compound, symmetry, case, method, remark, surface energy [J/m²]
rhombohedral ordered AlP0.2As0.8, R3m, "(11-20) face, 8.0 Å thick film", PET-MAD-S 1.6 (machine-learned potential), -, 0.85
orthorhombic VNbO4, Imm2, "(100) face, 4.0 Å thick film", GGA-PBE, -, 0.38
CuPt-ordered In0.5Ga0.5Sb, R3m, "(11-20) face, 9.1 Å thick film", r²SCAN, doubtful: it includes the strain energy of another functional's geometry, 0.45
hexagonal BaCuP, P63/mmc, "(11-20) face, 8.2 Å thick film", PET-OMat-S (machine-learned potential), -, 0.62
rhombohedral PtCoOSe, R3m, "(11-20) face, 6.1 Å thick film", GGA-PBEsol, -, 0.74
CaMg2Sb2, P-3m1, "(0001) surface, 22.4 Å film", r2SCAN+rVV10, doubtful: it includes the strain energy of another functional's geometry, 0.68
rhombohedral RbCd4As3, R-3m, "(11-20) face, 11.2 Å thick film", GGA-PBEsol, -, 0.42
BaSrZn2O2S2, Amm2, "(010) surface, 3.9 Å film", r²SCAN, -, 0.56
monoclinic Pb2O3, P21/c, "(010) face, 5.8 Å thick film", PET-OMat-S (machine-learned potential), -, 0.41
hexagonal CoAg, P-6m2, "(11-20) face, 4.1 Å thick film", GGA-PBE, -, 1.14
cubic VN, F-43m, "(110) face, 7.7 Å thick film", LDA, -, 1.99
orthorhombic ordered In0.5Ga0.5As0.5Sb0.5, Pmm2, "(010) face, 11.0 Å thick film", LDA, doubtful: it includes the strain energy of another functional's geometry, 0.58